Within r²SCAN+rVV10, EtCOOH adsorbed on amorphous HfO2 with 6.7 OH per nm² (molecular adsorption, coverage 0.84 nm⁻²) (remark: one small patch, and a learned potential made the glass) is found to have a shortest bond from adsorbate O to surface Hf of 2.34 Å, a shortest hydrogen bond (O-H···O, from the adsorbate's H to the acceptor) of 1.57 Å, a largest change in O-H bond length on adsorption of 0.058 Å and a largest change in C-O bond length on adsorption of -0.047 Å.